First-principles data

crystal & case & method & remark & NQCC C_Q for ¹⁷O [MHz] \\
\hline
low-density a-InGaZnO4 model with ρ = 4.75 g·cm⁻³ & O atom (bonded to 1 In and 2 Zn at 1.85 to 2.08 Å), quenched structure 2, no defects & HSE06 on r2SCAN geometries & such values missed their lab check; a learned potential made the glass & 5.98 \\